Calculated properties

AlWV (space group P3m1), (11-20) surface plane, 4.3 Å film; r²SCAN; surface energy γ 2.66 J/m^2
ordered Sc0.25In0.25Al0.5N (space group P3m1), (11-20) surface plane, 8.3 Å film; GGA-PBEsol; surface energy γ 1.50 J/m^2
Ni2PtCo3 (space group P3m1), (11-20) surface plane, 6.4 Å film; HSE (remark: doubtful: it includes the strain energy of another functional's geometry); surface energy γ 1.63 J/m^2
WYN3 (space group Pmc21), (010) surface plane, 5.9 Å film; HISS (remark: doubtful: it includes the strain energy of another functional's geometry); surface energy γ 0.91 J/m^2
Pd2Pt4Mg2B (space group I4/mmm), (101) surface plane, 13.9 Å film; r2SCAN+rVV10; surface energy γ 2.02 J/m^2
ordered LaNiAs0.5P0.5 (space group P-6m2), (11-20) surface plane, 6.1 Å film; GGA-PBEsol; surface energy γ 1.43 J/m^2
CaY2As2 (space group P4/mbm), (101) surface, 10.5 Å film; HSE (remark: doubtful: it includes the strain energy of another functional's geometry); surface energy γ 1.27 J/m^2
Sc5GeTe5 (space group C2/m), (100) surface plane, 18.1 Å film; r²SCAN; surface energy γ 0.96 J/m^2
Ga4V2Ca (space group I4/mmm), (101) surface plane, 8.1 Å film; PET-OMAD-S (machine-learned potential); surface energy γ 1.45 J/m^2
Pd3Pt4Ir (space group I4/mmm), (100) surface plane, 7.8 Å film; GGA-PBEsol (remark: doubtful: the cells may differ in a second way, such as a distortion that only some of them made, so their differences needn't come from the stated change); surface energy γ 2.26 J/m^2
In2ZnLa3 (space group P-3m1), (10-10) surface plane, 14.1 Å film; SCAN+rVV10 (remark: doubtful: it includes the strain energy of another functional's geometry); surface energy γ 1.01 J/m^2
Ir2Fe (space group C2/m), (100) surface plane, 18.6 Å film; r²SCAN (remark: not the ground state; doubtful); surface energy γ 2.80 J/m^2
Y3C (space group R-3m), (11-20) surface plane, 3.5 Å film; GGA-PBEsol; surface energy γ 1.14 J/m^2
RhHf3S6 (space group R-3), (11-20) surface plane, 6.1 Å film; GGA-PBEsol; surface energy γ 0.82 J/m^2
In4AlP4Sb (space group Imm2), (010) surface, 8.4 Å film; GGA-PBEsol; surface energy γ 0.63 J/m^2
RuIr3 (space group P4/mmm), (110) surface, 3.8 Å film; PET-OMat-S (machine-learned potential); surface energy γ 2.90 J/m^2
ordered InP0.4As0.4Sb0.2 (space group Cm), (010) surface plane, 4.3 Å film; HSE; surface energy γ 0.43 J/m^2
MoNbTi (space group P3m1), (11-20) surface plane, 6.7 Å film; GGA-PBEsol; surface energy γ 2.47 J/m^2
Y2Cu2O5 (space group C2/m), (100) surface, 11.5 Å film; SevenNet-0 (machine-learned potential); surface energy γ 0.60 J/m^2
Ga2AgPt3 (space group P4/mmm), (110) surface plane, 6.1 Å film; PET-MAD-S 1.6 (machine-learned potential); surface energy γ 1.26 J/m^2
CrMoTa4 (space group P4/mmm), (110) surface plane, 8.9 Å film; r2SCAN+rVV10; surface energy γ 3.02 J/m^2
NiCuAl2 (space group R3m), (11-20) surface, 6.8 Å film; SOGGA (remark: doubtful: it includes the strain energy of another functional's geometry); surface energy γ 1.63 J/m^2
CaLa (space group P4/nmm), (110) surface, 10.5 Å film; GGA-PBEsol; surface energy γ 0.69 J/m^2
AlIr2NbCa (space group I-4m2), (100) surface plane, 6.2 Å film; GGA-PBEsol; surface energy γ 1.73 J/m^2
Zr8C3N2 (space group C2/m), (110) surface, 5.6 Å film; GGA-PBEsol; surface energy γ 2.26 J/m^2
Al4CoRh2Ir (space group R-3m), (11-20) surface plane, 8.3 Å film; GGA-PBEsol; surface energy γ 2.18 J/m^2
Cu2PtRh (space group R3m), (11-20) surface plane, 4.0 Å film; PET-OMAD-S (machine-learned potential); surface energy γ 2.24 J/m^2
PtIr5Sc6 (space group Cmmm), (010) surface plane, 6.6 Å film; GGA-PBEsol; surface energy γ 2.05 J/m^2
Ti6O (space group Cmmm), (100) surface plane, 8.8 Å film; vdW-DF-cx (remark: doubtful: it includes the strain energy of another functional's geometry); surface energy γ 2.38 J/m^2
Bi2AcLi2K (space group P-3m1), (11-20) surface plane, 4.9 Å film; PET-OMat-S (machine-learned potential); surface energy γ 0.40 J/m^2
ordered Sc0.2In0.6Ga0.2N (space group R3m), (11-20) surface plane, 6.9 Å film; HSE; surface energy γ 1.44 J/m^2
Hf5CN4 (space group I4/mmm), (110) surface, 9.0 Å film; HSE (remark: doubtful: it includes the strain energy of another functional's geometry); surface energy γ 1.61 J/m^2